When SiI₃CH₂CHCH₂* -> SiI₂CH₂CHCH₂* + I* on PtSi(011) with Si termination, in the b < a < c setting is calculated with rev-vdW-DF2 (remark: not checked against measurements), the reaction energy E_rxn, non-interacting separate adsorbates is -1.45 eV.

When the gas-phase dissociative electron attachment e⁻ + Al(tBu)Cl2 → AlCl2⁻ + tBu is calculated with B2GP-PLYP-D3(BJ)//ωB97X-D3(BJ) (remark: not checked against measurements), the minimum energy thermochemically required for the reaction at 0 K is 0.73 eV.

When a Si vacancy near the interface of SiO2 on the polar faces of 4H-SiC (3.2 Å into the 4H-SiC from interface 1, the Si face, (0001), of 4H-SiC against SiO2, at a site bonded to 4 C) is calculated with HSE06 (remark: one site in one model; a metastable level; the defect moves or rebonds away from this site; this method missed its lab check), the thermodynamic charge-state transition energy (0/-1) measured from the valence band top of amorphous SiO₂ is 3.58 eV and the thermodynamic transition level (0/-1), energy below the conduction band minimum of amorphous SiO₂ is 3.89 eV.

When a free-standing (001) film of 4 cation layers cut from polar orthorhombic (Pca21) ZrO2 (polar axis c, 1×2 cell, with 1 × (O²⁻ added on the positive face and O²⁻ taken off on the negative face) per 53 Å² cell) is calculated with LDA on r2SCAN+rVV10 geometries (remark: not checked against measurements; it may have no barrier to the lower form; only metastable), the specific surface energy (mean of both faces) is 2.0 J m-2, the E − E(bulk monoclinic P21/c) is 867.2 meV per cation and the vacuum-level shift on going from the negatively to the positively polarised face is -0.81 eV.

When the model's only O atom bonded to two Zn and one In in the amorphous In3GaZn2O8 in a stack of amorphous HfO2 on amorphous In3GaZn2O8 is calculated with PBEsol on HSE06 geometries (remark: atoms' shifts narrowly missed their lab check; one small model of the interface), the initial-state O 1s chemical shift referenced to the mean peak position inside the amorphous In₃GaZn₂O₈ layer is -0.08 eV.

When C incorporated on the O sublattice in α-quartz SiO₂ (P3₂21, trigonal) (total spin moment of 2 μB in the 0 charge state and 1 μB in the -1 charge state) is calculated with DD-r2SCAN, the offset ΔQ of the potential energy curve minima for charge states 0 and -1 is 2.03 amu^½ Å and the largest shift in atomic position between the relaxed 0 and -1 charge states is 0.28 Å.

We ran RPBE ΔSCF on r2SCAN+rVV10 geometries on a C atom (bonded to H, C and N, and to Si of the surface) of intact adsorbed pyridine on clean C54-TiSi₂(001) slab (adsorbate coverage of 0.64 per nm²) (remark: its lab check passed, but had no case like this; the thin slab distorts; the surface is metastable, as it has a lower form) and found that its EB(C 1s) (EF = 0, calibrated to one experimental line) is 284.95 eV.

When the aqueous equilibrium [Ru(H2O)6]³⁺ + C6H5O7³⁻ ⇌ [Ru(C6H5O7)(H2O)3] + 3 H2O (ligand, in any protonation state: citrate) is calculated with PBE0-D3(BJ)/SMD//B3LYP-D4 with 12 explicit outer waters (remark: the same calculation in ωB97M-V/SMD missed its lab check; the method's mean absolute error on like measurements is 2.2 log units), the log₁₀ K_bind (25 °C) is 22.5.

When a H–B defect pair (Hᵢ–B_{Mg}) in MgO (magnesium oxide) (charge 0, C3v symmetry, local vibrational mode: the 2nd highest of 4, a bend or wag of H across its bond to B, 2-fold degenerate) is calculated with PBEsol at r2SCAN's lattice, the harmonic wavenumber is 1148 cm-1.

When a Ga atom (bonded to 4 O; to 5 O without the defect; 2.58 Å from the defect) at an O vacancy (charge +2; the missing O was bonded to 2 In, 1 Ga and 1 Zn; nearest metals Zn at 2.0 Å, In at 2.4 Å, Ga at 2.6 Å, In at 2.8 Å and Zn at 3.2 Å) in a-InGaZnO₄ cooled at a rate of 3 × 10¹² K/s is calculated with HSE06 on r2SCAN geometries (remark: such values missed their lab check; a learned potential made the glass), the ⁷¹Ga quadrupolar coupling constant C_Q is 28.4 MHz.

When WCl₅ on F-terminated monoclinic HfO₂(-111), 18.3 F per nm² (molecular adsorption, coverage 0.76 nm⁻²) is calculated with ωB97M-V//r2SCAN+rVV10 (remark: not checked against measurements; the surface is metastable, as it has a lower form; a bond of the surface opens), the Ead (negative values indicate attraction to the surface) is -1.37 eV.

We ran r2SCAN+rVV10 on MoO2Cl2 adsorbed on a full inhibitor layer of acetic acid (bound by AcOH → C2H3O2* + ½ H2; 6.7 per nm²), less one molecule per cell, on bare (111) face of copper (1.48 nm² supercell) (remark: not checked against measurements; it binds more strongly between the inhibitors) and found that its ΔE_ads for the molecularly adsorbed state (negative = stable) is -0.66 eV.

When an interstitial Na atom in 1T-HfS₂ (P-3m1, trigonal) (optimal growth conditions for doping, Na at -1.61 eV on a chemical-potential scale where the pure element is 0) is calculated with r2SCAN+rVV10 with HSE06 band edges + a hydrogenic model with r2SCAN's band mass (remark: a lower state may be missing; not checked against measurements), the formation energy E_f of the defect with charge 0 for a Fermi level at the top of the valence band is 0.50 eV.

We ran PBE0-D3(BJ)/SMD//B3LYP-D4 with no outer waters and a literature proton hydration energy on the ionization equilibrium [Co(CH₂N₅)(H₂O)₅]⁺ ⇌ H⁺ + [Co(CH₂N₅)(OH)(H₂O)₃] + H₂O in aqueous media (ligand, in any protonation state: 5-aminotetrazolate) (remark: the same calculation in ωB97M-V/SMD missed its lab check; the method's mean absolute error on like measurements is 4.1 log units) and found that its acid dissociation exponent at 25 °C is 10.7.

When an O atom (bonded to 3 Ga; 1.78 Å from the defect) at interstitial H (charge +1; as a hydroxyl; nearest metals Ga at 2.3 Å, Ga at 2.4 Å, Ga at 2.5 Å, Ga at 2.8 Å and Ga at 3.4 Å) in amorphous In-Ga oxide (In:Ga = 1:5) is calculated with r²SCAN (remark: not checked against measurements; a learned potential made the glass; includes a lasting rearrangement of the glass; without the cell's charged background, about 0.2 eV higher per unit of positive charge; with the core hole its sign may differ), the initial-state chemical shift of the O 1s binding energy from its mean in the defect-free film is -0.23 eV and the initial-state O 1s core-level shift (CLS) from the same atom's binding energy in the pristine structure is 0.07 eV.

When the gas-phase dissociative electron attachment e⁻ + ReH → Re + H⁻ is calculated with r2SCAN-D4//ωB97X-D3(BJ) (remark: not checked against measurements), the minimum energy thermochemically required for the reaction at 0 K is 1.65 eV.

When the gas-phase dissociation AuMe(N2) → AuMe + N2 is calculated with r2SCAN-D4//ωB97X-D3(BJ) (remark: not checked against measurements), the 0 K bond dissociation energy is 0.74 eV.

When Br loss from TaCl₄Br⁺ to give TaCl₄⁺ in the gas phase is calculated with ωB97M-V//ωB97X-D3(BJ) (remark: not checked against measurements), the D(0 K) is 0.22 eV.

When heavily doped GaAs (F-43m) with 1.56% substitution of As by C ([C] = 3.4×10²⁰ cm⁻³) (periodic charge-neutral doping, pristine r2SCAN lattice constants, SOC not included) is calculated with TASK on r2SCAN geometries (remark: the same calculation in HSE06 missed its lab check), the computed bandgap shift upon doping, measured between the host-like band edges is -0.109 eV.

We ran RPBE ΔSCF on r2SCAN+rVV10 geometries on a surface Mo atom (bonded to O and 10 Mo, and to O of the adsorbate; 1.1 Å below the adsorbate-free surface's top heavy atom) beside the adsorbed product of the step MeOH → OMe* + H* (MeOH dissociates at a bond to H) on p(2×1)-O/Mo(110) (0.5 ML, threefold hollow) (adsorbate coverage of 0.89 per nm²) (remark: the product may have lower forms) and found that its EB(Mo 3d5/2) (EF = 0, calibrated to one experimental line) is 228.20 eV and its Mo 3d5/2 CLS relative to the substrate component is 0.30 eV.

We ran PBEsol ΔSCF on HSE06 geometries on an O atom (bonded to 2 Si at 1.62 to 1.63 Å with an angle of 143°; 5.2 Å from the defect's centre; 4.5 Å into the amorphous SiO2 from the interface) at an O vacancy (charge 0; 4.6 Å into the amorphous SiO2 from the interface) in a stack of orthorhombic Hf0.5Zr0.5O2(100) on amorphous SiO2 (remark: atoms' shifts narrowly missed their lab check; one small model of the interface; the alloy is an ordered stand-in) and found that its change in the same atom's O 1s binding energy on introducing the defect is -0.03 eV, its initial-state term of ΔEB(O 1s) relative to the same atom in the defect-free model is -0.06 eV and its final-state component of the O 1s CLS vs. the same atom in the defect-free cell is 0.03 eV.

When C on As's site next to interstitial H in zinc-blende GaAs (F-43m) (in its lowest form at each charge) is calculated with r²SCAN, the V_rel (q = 0) is -11.6 Å3, the rate of change of formation energy with (001) in-plane biaxial tensile strain at charge 0 is 60 meV/%, the strain sensitivity of the defect formation energy under [110] uniaxial tensile stress, signed minimum over orientations (q = 0) is 4 meV/% and the dE_f/dε for uniaxial stress ∥ [110] (ε > 0 in tension, q = 0, max. over orientations) is 55 meV/%.

When the aqueous cleavage of the Hf-N bond of Hf(OH)3-NHHf(OH)3 (a cluster model of the oxidised surface of a nitride of Hf) by H3PO4 (3 further explicit waters, etchant at 1 mol/L, a path on which the metal first binds the new group) is calculated with r2SCAN-D4/SMD//B3LYP-D4 (remark: this method missed its lab check; rough, as its top isn't a saddle; the metal has fewer neighbors than in many solids, so may react far more easily than its film; the metal may hold too few waters; ωB97M-V's barriers on metals are below measured ones; forms with a further bridge, which can be much lower, were left out), the Gibbs energy of activation at 25 °C taken as the largest increase from the reactants or any preceding minimum is 65.5 kJ mol⁻¹ and the log₁₀(k_TST/s⁻¹) per bond (25 °C, [etchant] = 1 M) is 1.3.

When a surface Ru atom (bonded to 6 Al and 4 Ru, and to Cl of the adsorbate; level with the adsorbate-free surface's top heavy atom; one of 2 alike) beside reacted SiMe2Cl2 (split into C2H6Si (on Ru) and 2 × Cl (on Al and Ru)) on bare RuAl(110) (coverage 1.00 per nm²) is calculated with r2SCAN on r2SCAN+rVV10 geometries (remark: other products may be lower), the net Bader charge of the ruthenium atom in the ground state is -1.61 e and the atoms-in-molecules (AIM) charge on Ru with the core vacancy present and its charge counted is -1.48 e.

When 3-atom Pt nucleus on Pt(111) (homoepitaxy) (energetically preferred 3D or upright adsorption geometry) is calculated with r2SCAN+rVV10 (remark: the program warned about an electronic state), the shortest Pt-Pt distance in the cluster is 2.46 Å, the shortest bond length to surface Pt is 2.55 Å, the cluster net charge from Bader analysis is -0.03 e, the Σm_Hirshfeld over the cluster atoms (spin only) is 0.8 μB and the cluster adhesion energy referenced to the unrelaxed gas-phase cluster in its supported shape (positive means bound) is 6.98 eV.

When C incorporated on the O sublattice in ZnO (zinc oxide) is calculated with r²SCAN (remark: the spin is unsure), the on-site magnetic moment of C in the +1 charge state, integrated over the PAW sphere is 0.97 μB, the on-site magnetic moment of C in the 0 charge state, integrated over the PAW sphere is 0.65 μB and the on-site magnetic moment of C in the -1 charge state, integrated over the PAW sphere is 0.33 μB.

We ran B2GP-PLYP-D3(BJ)//ωB97X-D3(BJ) on the gas-phase dissociative electron attachment e⁻ + Hf(NMe2)(OH)2 → Hf(NMe2)(OH)⁻ + OH (remark: not checked against measurements) and found that its minimum energy thermochemically required for the reaction at 0 K is 5.42 eV.

We ran r2SCAN on HSE06 geometries on Ge incorporated on the N sublattice in GaN (gallium nitride) (charge 0, spin 1/2, about C1 symmetry, nucleus: Ga with 3 N at 1.95 Å and 1 Ge at 2.24 Å, 2.24 Å from the atom with the most spin) (remark: the isotropic part lacks core polarization; in a test radical the isotropic part was over 25% off the all-electron value) and found that its Fermi contact term for ⁶⁹Ga is -63.6 MHz and its dipolar hyperfine coupling T(⁶⁹Ga) (A∥ = A_iso + 2T) is -2.18 MHz.

When an O atom (neighbours In at 2.08 Å (which has 4 O), In at 2.19 Å (4 O), In at 2.24 Å (5 O), In at 2.29 Å (7 O); 2.55 Å from the defect) at an O vacancy (charge 0; the missing O was bonded to 3 In; nearest metals In at 1.8 Å, In at 1.8 Å, In at 2.5 Å, In at 3.4 Å and In at 3.7 Å) in amorphous In₂O₃ (a-In₂O₃) is calculated with HSE06 on r2SCAN geometries (remark: such values missed their lab check; a learned potential made the glass), the nuclear quadrupole coupling constant C_Q of ¹⁷O is -3.56 MHz and the η (EFG) is 0.50.

When the gas-phase dissociative electron attachment e⁻ + NMe2Pr → CH3NCH2CH2CH3⁻ + CH3 (parent molecule: N,N-dimethylpropylamine) is calculated with B2GP-PLYP-D3(BJ)//ωB97X-D3(BJ) (remark: not checked against measurements), the minimum energy thermochemically required for the reaction at 0 K is 2.56 eV.

When rock salt GaN with Zn on 12.5% of the cation sites and Hf on 12.5% of the cation sites (stress-free, one quasi-random Ga36Zn6Hf6N48 cell) is calculated with r2SCAN+rVV10 (remark: this method missed its lab check), the energy relative to the wurtzite phase is 590.7 meV per formula unit.

When the reaction Ru(dmbd)(CO)3* → Ru(CH3C(CH)C(CH2)CH3)(CO)3* + H* on Ru(0001) precovered with 7.5 H per nm² (1.59 nm² cell, dmbd: 2,3-dimethylbutadiene) is calculated with RPBE//rev-vdW-DF2 (remark: a ligand is bound by another atom than usual; DFT didn't follow the whole path), the transition-state energy relative to the adsorbed reactant is 0.76 eV.